{"compound": "orthorhombic Ge5Si3", "space_group": "Pmm2", "system": "uniaxial strain ∥ [100]: -1.5%", "method": "DFT (LDA)", "remark": "doubtful: the k-points may have missed a band edge, or a crossing of bands", "calculated energy band gap [eV]": 0.4}